Task: estimate the RPBE on rescaled r2SCAN geometries result for an added helium atom in amorphous WSi2 (one cell, migration-limiting saddle on the easiest endless route, neighbours W 2.05 Å, Si 2.21 Å, Si 2.36 Å, zero-point energy not included) (remark: not checked against measurements; for H in metallic glasses such barriers are mostly above the measured ones; a learned potential made the glass).
Answer: activation energy of permeation (per atom, from He gas) 3.91 eV